First-principles data

Q: What does r2SCAN give for Cs$_3$AuBr$_2$ [I4/mmm, tetragonal] (at the lattice parameters of Cs$_3$AuI$_2$)?
A: The minimum optical phonon frequency ω$_{min}$ at the Γ point (imaginary modes negative) is 20.04 cm^-1, the one-third of the trace of the high-frequency dielectric tensor is 2.567, the polarization-averaged long-wavelength refractive index is 1.602 and the extraordinary minus ordinary refractive index is -0.015.

Task: estimate the r2SCAN+D4 result for CsK$_2$AsO$_4$ [I$\bar{4}$2m, tetragonal] (at 10 gigapascals) (remark: without LO-TO splitting).
Answer: highest optical phonon frequency at Γ 844 cm^-1

Task: estimate the r2SCAN+SOC result for SrRhSi$_6$ [P4/mmm, tetragonal].
Answer: DOS within ~0.2 eV of E$_F$ 0.160 states/eV per atom

Q: What does LDA give for W$_4$Nb$_2$C$_3$Si$_3$ [P3m1, trigonal]?
A: The DOS within ~0.4 eV of E$_F$ is 0.469 states/eV per atom.

Q: What does PBEsol give for Bi$_3$Sb$_2$Te [P$\bar{3}$m1, trigonal]?
A: The formation energy from the elements is 0.0 eV/atom.

Q: What does Stillinger-Weber (force field) give for ordered Hg$_{0.75}$Zn$_{0.25}$Te [Pm, monoclinic] (-1.2% [100] uniaxial strain)?
A: The volume is 32 A^3/atom.

Q: What does HSE12s give for ZrIr$_2$Zn [P4/mmm, tetragonal] (+0.75% biaxial strain parallel to (110))?
A: The calculated energy gap is 0.0 eV.

Task: estimate the PET-MAD-S 1.6 (machine-learned potential) result for ZrSi$_2$C$_3$ [Imm2, orthorhombic].
Answer: formation energy from the elements -0.1 eV/atom

Q: What does r2SCAN give for In$_2$Al$_4$AsP$_3$Sb$_2$ [C2, monoclinic] (remark: without LO-TO splitting)?
A: The highest optical phonon frequency at Γ is 393 cm^-1.

Task: estimate the HSE06 result for CaVZnF6 [P312].
Answer: formation energy from the elements -3.3 eV/atom

Q: What does PBEsol give for CsCaCO$_3$F [P$\bar{6}$m2, hexagonal] (at the lattice parameters of CsSrCO$_3$F) (remark: without LO-TO splitting)?
A: The highest optical phonon frequency at Γ is 1430 cm^-1.

Q: What does PET-OMat-S (machine-learned potential) give for VNiGa2 [P4/mmm]?
A: The volume is 13 A^3/atom.

Task: estimate the PBEsol result for MgYPt$_4$ [F$\bar{4}$3m, cubic].
Answer: mass per unit volume 14.05 g cm⁻³, average distance from each atom to its closest neighbor 2.797 angstrom, lattice constant a 7.504 angstrom and average distance from the Pt site to its 6 nearest neighbors 2.653 angstrom

Task: estimate the optB88-vdW result for NbRuNiCu [Pmmm, orthorhombic].
Answer: formation energy from the elements -0.1 eV/atom

Q: What does PBE0 give for ordered Ga$_{0.5}$Al$_{0.5}$BP$_2$ [Pm, monoclinic] (-1.6% biaxial strain parallel to (100))?
A: The minimum optical phonon frequency ω$_{min}$ at the Γ point (imaginary modes negative) is 90.68 cm^-1.

Task: estimate the MACE-MPA-0 (machine-learned potential) result for Ru2Si3 [I4/mmm].
Answer: minimum optical phonon frequency ω$_{min}$ at the Γ point (imaginary modes negative) 108.0 cm^-1

Task: estimate the LDA result for In4P2AsSb [P3m1] (remark: without LO-TO splitting).
Answer: highest optical phonon frequency at Γ 319 cm^-1

Task: estimate the r2SCAN result for HgGa$_4$As$_4$S [R3m, rhombohedral].
Answer: minimum optical phonon frequency ω$_{min}$ at the Γ point (imaginary modes negative) 26.13 cm^-1

Task: estimate the EAM (force field) result for Ru (+3% [0001] uniaxial strain).
Answer: E$_{strain}$ 14.33 meV/atom and σ$_{uniaxial}$ (tensile > 0) 12.33 GPa

Q: What does HSE06+D3(BJ) give for LuSc3C2Cl4 [Pm] (remark: doubtful)?
A: The m$_e$* is 0.57 m_e.

Task: estimate the r2SCAN+D3(BJ) result for LuH$_2$Br [R$\bar{3}$m, rhombohedral].
Answer: minimum optical phonon frequency ω$_{min}$ at the Γ point (imaginary modes negative) 46.37 cm^-1

Q: What does r2SCAN give for Ta2WReP4 [P-6m2]?
A: The mass per unit volume is 11.89 g cm⁻³, the average distance from each atom to its closest neighbor is 2.463 angstrom, the lattice constant a is 3.273 angstrom, the cell length c is 12.88 angstrom and the average distance from the Re site to its 6 nearest neighbors is 2.435 angstrom.

Q: What does PBEsol give for Cs$_2$SCl$_4$Br$_2$ [I4/mmm, tetragonal]?
A: The volume is 30 A^3/atom.

Q: What does PBEsol+DMFT give for Sc$_3$Co$_2$Ga [P4/mmm, tetragonal] (-1.2% [001] uniaxial strain)?
A: The largest long-lived d-shell local moment in the paramagnetic state is 0.363 μB, the maximum instantaneous local moment of a d shell is 1.461 μB and the quasiparticle mass enhancement 1/Z is 1.559.